| Crystal | Symmetry | System | Theory | Result |
|---|---|---|---|---|
| Nb2GaC | R3m | - | r2SCAN | resistivity from phonons at 300 K (in the basal plane) 14.92 μΩ cm; resistivity from phonons at 300 K (along c) 76.73 μΩ cm; electron-phonon coupling constant λ 0.429; electrons' mean free path at 300 K 6.899 nm |
| cubic BAs | F-43m | -1% biaxial strain in the (110) plane | HSE06 | lowest optical phonon at the zone centre (negative if imaginary) 726.4 cm⁻¹ |
| La2Ag3Cu | Cm | - | PBEsol | energy of formation -0.24 eV per atom |
| Sr2Zn3Al5 | P-4m2 | - | PET-MAD-S 1.6 (machine-learned potential) | bulk modulus 56 GPa |